Computed values

Within DFT-HSE06, the $\mathrm{Ta_{Al}}$ defect in AlN (aluminum nitride) (charge -1, spin 3/2, about Cs symmetry, nucleus: N with 4 Al at 1.85 to 1.91 Å, 3.53 Å from the atom with the most spin) (remark: sensitive to the k-mesh) is found to have a ¹⁴N principal hyperfine coupling constant (smallest in magnitude) of 11.2 MHz, a ¹⁴N principal hyperfine coupling constant (middle by magnitude) of 11.2 MHz, an A(¹⁴N) principal value (largest in magnitude) of 13.9 MHz and a core spin-polarisation contribution to the ¹⁴N Fermi contact term of -0.62 MHz.